Computed values

Crystal & Space group & Case & Functional & Remark & Result & measured \\
\hline
FePt$_{2}$TaO$_{8}$ & Immm & - & r²SCAN+U & - & atomic volume 11 Å3/atom & - \\
SrCdSi & F-43m & (111) surface & r²SCAN+rVV10 & - & surface energy γ 0.7 J/m² & - \\
WPt3 & P63/mmc & - & r2SCAN meta-GGA & - & magnetic moment 0.0 μB per atom & - \\
NbI$_{3}$ (010) surface & Pmmn & - & r²SCAN+rVV10 & - & valence band maximum below the vacuum level 5.0 eV & - \\
ordered Hf$_{0.75}$Ti$_{0.25}$N (01-15) surface & R-3m & - & r2SCAN meta-GGA & - & surface energy γ 1.9 J/m² & - \\
GeAs & R3m & - & r2SCAN meta-GGA & - & modulus of elasticity in shear 20 GPa; Young's modulus (Y) 47 GPa & - \\
CaTe$_{2}$ & Pa-3 & temperature: 300 & Boltzmann equation in PET-MAD, on a structure that the potential relaxed and DFT didn't & - & mean phonon thermal conductivity κ$_{ph}$ at 300 K from the Peierls-Boltzmann equation with a learned interatomic potential 0.87 W/(m K); lattice contribution to the thermal conductivity at 300 K, maximum over all directions (Boltzmann transport, machine-learnt potential) 0.87 W/(m K); min. principal κ$_{L}$ (300 K, BTE, MLIP) 0.87 W/(m K); highest-to-lowest directional ratio of lattice thermal conductivity κ$_{l}$ at 300 K obtained by solving the BTE with a machine learning potential (MLP) 1.00; Tr(κ$_{L}$)/3 of the isotope-pure crystal at 300 K from the phonon Boltzmann equation with an ML interatomic potential 0.88 W/(m K); mean relative phonon linewidth at 300 K (BTE, machine-learning potential) 2.89 % & - \\
(NF$_{3}$)(CF$_{4}$) & P2$_{1}$/m & - & r²SCAN+rVV10 & - & density 2.27 g/cm^3; decomposition energy ΔE$_{d}$ (compound minus competing phases) 5 meV/atom; atomization energy per atom 3.42 eV atom⁻¹ & - \\
ZnBe$_{2}$O$_{3}$ & Imm2 & - & a fit to the RPA's screening (on r²SCAN's bands) & - & inverse screening length μ 1.50 Å⁻¹ & - \\
U2V2C3 & C2/m & - & r2SCAN meta-GGA & - & avg. imaginary dielectric constant from band-to-band transitions (800–2500 nm) 41.9; volume-normalized absorption cross-section of a small spherical particle in water, averaged over λ = 700–1350 nm 4.6 μm² per μm³; volume-normalized absorption cross-section of a small spherical particle in water, averaged over λ = 400–700 nm 12.5 μm² per μm³ & - \\
Ir$_{8}$Pt$_{8}$BeSi$_{7}$ & F-43m & - & r2SCAN meta-GGA & - & calculated bandgap energy 0.0 eV & - \\
CuBeGaSe$_{3}$ & Cm & - & strained cells' stresses (r²SCAN) & - & P-wave modulus M as provided to AMSET 123 GPa & - \\
Mg$_{3}$AsP & P3m1 & - & HSE06 hybrid DFT & - & calculated minimum direct band gap 2.20 eV & - \\
AlB2-type CaSi2 & P6/mmm & - & r2SCAN meta-GGA & - & density 2.62 g/cm^3; decomposition energy ΔE$_{d}$ (compound minus competing phases) 94 meV/atom; atomization energy per atom 4.14 eV atom⁻¹; total DOS at the Fermi energy 0.51 per eV per atom & CaSi2 (R-3m): density 2.5 g/cm³ (298 K) \\
CsFeAl$_{2}$F$_{9}$ & C2/c & - & r2SCAN meta-GGA & the magnetic order is undecided & magnetic moment 0.0 μB per atom & - \\
MgAl$_{3}$GeN$_{5}$ & Pmn2$_{1}$ & - & r2SCAN meta-GGA & - & hydrostatic piezoelectric strain constant 0.6 pC/N; minimum principal strain per unit electric field along the polar axis -2.4 pC/N; highest piezoelectric charge constant in shear 6.4 pC/N; maximum thickness-shear mode (TSM) coupling k² 6.3 % & - \\
AuGaTe$_{2}$ (110) surface & P4$_{2}$/mbc & - & r²SCAN+rVV10 & - & surface energy γ 0.4 J/m² & - \\
SrMo$_{5}$O$_{8}$ & P2$_{1}$/c & - & r2SCAN meta-GGA & - & magnetic moment 0.0 μB per atom & - \\
CuPdO$_{2}$ & Pmmm & temperature: 300 & HSE06 hybrid DFT & - & four-phonon scattering fraction for heat-carrying phonons at 300 K (BTE, HSE06) 7.2 %; phonon MFP at 50% of cumulative κ$_{L}$ at 300 K from the HSE06 Boltzmann transport equation 120.5 nm; relative increase in HSE06 κ$_{ph}$ at T = 300 K with all elements monoisotopic 8.2 % & - \\
BeB$_{7}$As$_{7}$Te (001) surface & Pmm2 & - & r2SCAN meta-GGA & may be polar & surface energy γ 0.8 J/m² & - \\
K3SmI6 & P21/c & - & r²SCAN+rVV10 & - & density 3.95 g/cm^3; decomposition energy ΔE$_{d}$ (compound minus competing phases) 20 meV/atom & - \\
ScOF & R-3m & - & r2SCAN meta-GGA & - & compression modulus 166 GPa & - \\
Si$_{16}$C$_{15}$N & I-43m & - & r2SCAN meta-GGA & - & density 3.26 g/cm^3; decomposition energy ΔE$_{d}$ (compound minus competing phases) 38 meV/atom; atomization energy per atom 6.37 eV atom⁻¹; total DOS at the Fermi energy 0.06 per eV per atom & - \\
CuTiO$_{3}$ & P-1 & - & r²SCAN+U & - & ω$_{max}$(Γ) without LO-TO splitting 735 1/cm & - \\